When a native sulfur interstitial in Ga1 Lu5 S9 (#2) (in the growth limit that most favours this defect) is calculated with r2SCAN with HSE06 band edges (remark: further charges may be stable), the formation energy at the VBM for charge state +2 is 0.01 eV, the formation energy at the VBM for charge state +1 is 0.64 eV, the formation energy at the VBM for charge state 0 is 1.15 eV, the formation energy at the VBM for charge state -1 is 4.13 eV and the formation energy at the VBM for charge state -2 is 6.23 eV.
We ran r2SCAN+rVV10 with HSE06 band edges on a cobalt dopant on a scandium site in Ga1 Sc3 Te6 (#36) (Wyckoff position 8b at (0.18, 0.4, 0.11), most favourable chemical potential limit for the defect) and found that its formation energy at the VBM for charge state +2 is 1.51 eV, its formation energy at the VBM for charge state 0 is 1.22 eV, its formation energy at the VBM for charge state -1 is 1.32 eV and its formation energy at the VBM for charge state -2 is 2.87 eV.